With r2SCAN+SOC, we obtain for a neutral Si-on-Ge antisite (next to 4 Si) in Sn3Ge2Si3 (P3m1) (32-atom cell, from the pure elements) (remark: doubtful: it includes the strain energy of another functional's geometry) a formation enthalpy of 0.09 eV.
With PBEsol, we obtain for the La3Pd2Si2N3(100) surface (I4/mmm, no. 139) (3.9 Å thick film) an electron affinity χ of 1.83 eV.
Calculations on the (11-20) surface of RbAu3Si (R3m) (13.6 Å film) with SevenNet-0 (machine-learned potential) yield a γ_surf of 0.39 J m⁻².
Calculations on ThFe2Si2 (I4/mmm, no. 139) with r2SCAN yield a DOS within ~0.4 eV of EF of 0.617 states/eV per atom.
Calculations on substitutional gallium on the cobalt site (next to 6 Co and 6 Cu) in Co2Pt3Cu3 (R3m, no. 160) (Ga doping level: 25%) with PBEsol yield a DOS within ~0.4 eV of EF of 0.854 states/eV per atom, a spin polarization near the Fermi level of -31.35 %, a net spin magnetic moment per cell of 5.807 μ_B and a maximum local spin moment of 1.828 μ_B.
Calculations on Ca2SnTe3 (C2/m) with HISS yield a calculated widest gap in the density of states around EF of 1.684 eV and a calculated E_gap (HOMO-LUMO) of 1.684 eV.
With HSE12, we obtain for substitutional lead on the bismuth site in a sheet of Bi2Sb2S3Te3 (site fraction 1/4) a calculated E_gap (HOMO-LUMO) of 0.133 eV.
With PBEsol, we obtain for the La2IrRhB2N2(001) surface (P-4m2, no. 115) (7.5 Å thick film) a γ_surf of 1.05 J m⁻².
With HSE06, we obtain for the AgAsO3(10-11) surface (R-3, no. 148) (12.4 Å thick film) an E_vac − E_VBM of 7.50 eV.
With PBEsol, we obtain for Sc2AgAuSn2S8 (Imm2, no. 44) an average distance d_avg from Au to the 4 nearest atoms of 2.445 Å.
Calculations on a 2D form of CdI2-type silicon(IV) sulfide (thickness of 2 layers) with rVV10 (remark: doubtful: two programs disagree under rVV10) yield a hole eff. mass (directional harmonic avg.) of 0.361 mₑ.
Calculations on the neutral nitrogen vacancy (site 1 of 3) in Hf6CN5 (R-3, no. 148) (pure-element reservoirs, 48-atom supercell) with HSE06 (remark: doubtful: it includes the strain energy of another functional's geometry) yield a formation enthalpy of 3.06 eV.